Calculated properties

At the PBEsol on HSE06 geometries level, a nearest-neighbor S_N–Ge_Al pair in 2H-AlN (charge -1, spin 1/2, about Cs symmetry, nucleus: Al with 4 N at 1.86 to 1.91 Å, 4.79 Å from the atom with the most spin, mean of 3 alike) (remark: the isotropic part lacks core polarization) shows an isotropic ²⁷Al HFCC of 16.9 MHz and a ²⁷Al anisotropic hyperfine constant b (A∥ = a + 2b) of 0.84 MHz.